Calculated properties

- Ca2ZrMoO6 (P21/c): r2SCAN+U and HSE06 frequency of the most intense IR-active phonon 508 cm⁻¹, integrated molar absorption coefficient of the strongest IR band 1469 km/mol, total infrared absorption intensity 13039 km/mol, maximum polar-mode LO frequency ω_LO 746 cm⁻¹
- Ag3TaSe2S2 (Cmm2): r2SCAN and r2SCAN+rVV10 ε(0) 5.2